formula & symmetry & functional & incompressibility [GPa] \\
\hline
NiPtSc$_2$ & No. 225 & r²SCAN & 135 \\
B$_2$BaCrO$_6$ & No. 2 & r2SCAN+U & 104 \\
CaAg3Al2 & P6/mmm & r²SCAN & 81 \\
Ga$_3$RbS$_5$ & No. 14 & r2SCAN+rVV10 & 23 \\
BaCo$_2$GdO$_5$ & No. 123 & r2SCAN+U & 141 \\
Hf4NbIr3 & I4/mmm & r²SCAN & 201 \\
CoPtW$_2$ & No. 139 & r²SCAN & 283 \\
LaMgSi$_2$Zn$_2$ & No. 164 & r²SCAN & 78 \\